Computed values

| formula | space group | functional | result |
|---|---|---|---|
| Sr2Pd3Ag | R-3m | DFT-r2SCAN | ΔE_f -0.6 eV atom⁻¹ |
| TlTmSe2 | R-3m | r²SCAN+rVV10 | volume 28 Å³/atom |
| NaH2As3O9 | P-1 | DFT-r2SCAN | mean net atomic charge of Na from Bader analysis 0.91 e; mean net atomic charge of H from Bader analysis 0.66 e; mean net atomic charge of As from Bader analysis 2.87 e; mean net atomic charge of O from Bader analysis -1.20 e |
| RbCN3O6 | P2_1/c | DFT-r2SCAN | volume 13 Å³/atom |
| Cs3AuHCl | P2_1/m | r²SCAN+rVV10 | electric field gradient V_zz at H -0.027 ×10²¹ V/m²; EFG asymmetry parameter η at the H site 0.87; absolute value of eQV_zz/h at the hydrogen nucleus 0.0019 MHz; highest-frequency H NQR line 0.0018 MHz; electric field gradient V_zz at Cl 0.16 ×10²¹ V/m²; EFG asymmetry parameter η at the Cl site 0.42 |
| Sc12MgAl3 | P4/mmm | DFT-r2SCAN | minimum scandium–aluminum bond distance d_min 3.12 Å; NN Sc–Sc separation 3.12 Å; minimum scandium–magnesium bond distance d_min 3.16 Å |
| C14H12N2O4S | P2_1 | r²SCAN+rVV10 | mean net atomic charge of C from Bader analysis 0.02 e; mean net atomic charge of H from Bader analysis 0.10 e; mean net atomic charge of O from Bader analysis -0.93 e; mean net atomic charge of N from Bader analysis -0.41 e; mean net atomic charge of S from Bader analysis 3.09 e |
| NaLa2PaSe6 | R3 | r²SCAN+rVV10 shifted to the HSE06 gap | ordinary refractive index at 589 nm 2.64; refractive index n in the crystallographic c direction at λ = 589 nm 2.62 |
| AmVO4 | Fddd | DFT-r2SCAN | mean net atomic charge of Am from Bader analysis 2.23 e; mean net atomic charge of V from Bader analysis 2.25 e; mean net atomic charge of O from Bader analysis -1.12 e |
| Y3Cu2Si4 | C2/m | DFT-r2SCAN | Drude plasma energy ħΩ_p 3.37 eV; Fermi velocity v_F (rms) 4.43 ×10⁵ m/s; ρ_0 × λ 21.3 ×10⁻¹⁶ Ω m²; lowest Drude plasma frequency 2.64 eV; largest intraband plasma frequency 3.88 eV; ρ_0λ along the best axis 17.6 ×10⁻¹⁶ Ω m² |
| TlSm2F7 | Cmmm | DFT-r2SCAN | volume 19 Å³/atom |
| C10H24Cl4CuN4S2 | P-1 | r²SCAN+rVV10 shifted to the HSE06 gap | absorption threshold for vertical transitions at α = 1 μm⁻¹ 3.06 eV; computed excess of the optical onset over the energy gap 0.02 eV; absorption threshold for vertical transitions at α = 10 μm⁻¹ 4.05 eV; α_direct at λ = 589 nm 0.00 per μm; ideal solar cell efficiency for a 0.5 μm thick absorber with direct absorption only 1.2 % |
| FePtInO6 | P4_2nm | r²SCAN+U | largest local spin moment inside an integration sphere 3.90 Bohr magnetons; energy of the lowest competing magnetic order relative to the lowest altermagnetic order -27 meV per magnetic atom |
| RbCaPuBr6 | P-31c | r²SCAN+rVV10 | splitting between the top valence band and the next same-spin band 0.00 eV; E_VBM − E_VBM(opposite spin) 1.86 eV |
| C18H8N4Se2Te2 | P-1 | r²SCAN+rVV10 | interband imaginary permittivity ε″ at 3 eV 1.2; interband imaginary permittivity ε″ at 5 eV 3.0 |
| Zr6RhPt | I4/mmm | DFT-r2SCAN | Fermi-level density of states g(E_F) in the presence of SOC 0.78 per eV per atom; spin-orbit-corrected cohesive energy E_coh 5.98 eV atom⁻¹ |